Simulation summary

1. Ba2SrMnSO5 [I4mm]: r²SCAN (remark: doubtful: it includes the strain energy of another functional's geometry) energy of mixing from Ba2SrMnO6 and Ba2SrMnS6 in the Fm-3m structure 2.545 meV/atom